crystal & space group & method & result \\
\hline
PtRu & P4/mmm, tetragonal & PBEsol & lowest optical phonon at the zone centre (negative if imaginary) 162.5 cm⁻¹ \\
ordered Cs$_{0.5}$Rb$_{1.5}$S & P-4m2, tetragonal & r²SCAN & lowest optical phonon at the zone centre (negative if imaginary) 45.14 cm⁻¹ \\
GaZn$_2$AuCa & I4mm, tetragonal & HSE06 & lowest optical phonon at the zone centre (negative if imaginary) 53.59 cm⁻¹ \\
2H-silicon & - & LDA & lowest optical phonon at the zone centre (negative if imaginary) 92.28 cm⁻¹ \\
ordered In$_{2.5}$Al$_{0.5}$N$_2$P & P3m1, trigonal & PET-OMat-S (machine-learned potential) & lowest optical phonon at the zone centre (negative if imaginary) 29.71 cm⁻¹ \\
Nb$_3$V$_5$ & P4/mmm, tetragonal & PET-OMAD-S (machine-learned potential) & lowest optical phonon at the zone centre (negative if imaginary) 14.90 cm⁻¹ \\
Ru$_2$CoSb & Fm-3m, cubic & SevenNet-0 (machine-learned potential) & lowest optical phonon at the zone centre (negative if imaginary) -58.52 cm⁻¹ \\
AgW$_4$ & I4/m, tetragonal & PBEsol & lowest optical phonon at the zone centre (negative if imaginary) 121.8 cm⁻¹ \\
In$_4$B$_3$P$_7$ & Imm2, orthorhombic & PET-MAD-S 1.6 (machine-learned potential) & lowest optical phonon at the zone centre (negative if imaginary) 54.64 cm⁻¹ \\
Cd$_2$MgS$_3$ & P3m1, trigonal & PBEsol & lowest optical phonon at the zone centre (negative if imaginary) 38.71 cm⁻¹; mean electronic relative permittivity 5.466; long-wavelength refractive index (mean over directions) 2.338 \\
GeC$_2$As$_4$ & Pn-3m, cubic & PET-OMat-S (machine-learned potential) & lowest optical phonon at the zone centre (negative if imaginary) -198.7 cm⁻¹ \\
Pd$_2$LaSb & Fm-3m, cubic & PBEsol & lowest optical phonon at the zone centre (negative if imaginary) 44.85 cm⁻¹ \\